At the AM05 level, Co2Cu (I4/mmm) shows a magnetic moment of 1.0 Bohr magnetons per atom.

At the BEEF-vdW level, Fe2CoNi2Ir7 (Cmmm) (1 + 1 superlattice) shows a magnetic moment of 0.5 Bohr magnetons per atom.

At the DFT (r2SCAN) level, CoRuNiAl (P4/mmm, no. 123) (2/2 SL) shows a magnetic moment of 0.5 Bohr magnetons per atom.

At the DFT-PBEsol level, BaCo$_2$GaAs (Cmme, no. 67) (2/2 SL) shows a magnetic moment of 0.0 Bohr magnetons per atom.

At the AM05 level, A15 V$_3$Ga (Pm$\bar{3}$n, no. 223) shows a magnetic moment of 0.2 Bohr magnetons per atom.

At the LDA+SOC level, Cs2MnCdBr6 (P-6m2) (2 + 2 superlattice) (remark: not the ground state) shows a magnetic moment of 0.5 Bohr magnetons per atom.

According to DFT-PBEsol, ErVS$_4$ (I4$_1$/amd, no. 141) has a magnetic moment of 0.5 Bohr magnetons per atom.

According to v2-sregTM, FeRuPt (I4mm, no. 107) (remark: not the ground state) has a magnetic moment of 0.6 Bohr magnetons per atom.